| compound | case | theory | work function φ [eV] |
|---|---|---|---|
| ZrMnGe | (001) film, about 14 Å thick (on the ordered crystal's own axes), with Ti for the outermost Zr | HSEsol | 4.4 |